formula  space group  system  experiment  method  remark  result
RhGaS  Pmn2<sub>1</sub>  +1% [010] uniaxial strain  -  HISS  -  calculated minimum direct band gap 1.210 eV; E(ε) − E(0) 1.035 meV atom⁻¹; uniaxial stress (tension positive) 2.096 GPa
HfZr<sub>2</sub>TiN<sub>4</sub>  Pmm2  -  -  DFT-r2SCAN  -  electron-phonon coupling constant λ 0.447; electron mean free path at 300 K 6.852 nm
TiSi<sub>2</sub>C<sub>3</sub>  P3m1  -  -  DFT-PBEsol  -  m<sub>h</sub>* (harmonic average over directions) 0.745 mₑ; G<sub>Hill</sub> 80.45 GPa; Young's modulus E in the Hill approximation 212.8 GPa; elastic stiffness constant C<sub>11</sub> 391.2 GPa; elastic stiffness constant C<sub>12</sub> 114.2 GPa
GaAl<sub>2</sub>BP<sub>4</sub>  R3m  (0001)-plane biaxial strain: +2.4%  -  DFT-r2SCAN  doubtful  low-frequency dielectric constant 11
CdCuZn<sub>2</sub>  P4/mmm  at the lattice parameters of AgCuZn<sub>2</sub>  -  DFT-HSE06  -  calculated band gap 0.0 eV
Ru2Si  Fm-3m  -  -  DFT-PBEsol  -  cell volume per atom 14 Å^3/atom
PdAgZn<sub>2</sub>  Fm-3m  -  -  WC  -  density of states N(E) averaged over approximately E<sub>F</sub> ± 0.2 eV 0.310 states/eV per atom; mean carrier speed at the Fermi energy 11.40 10⁵ m/s
rocksalt HfN  Fm-3m  (111)-plane biaxial strain: -1%  unstrained HfN (rock-salt, Fm-3m): resistivity = 33 μΩ cm (bulk, approximate)  DFT-PBEsol  -  ρ(300 K) 11 μΩ·cm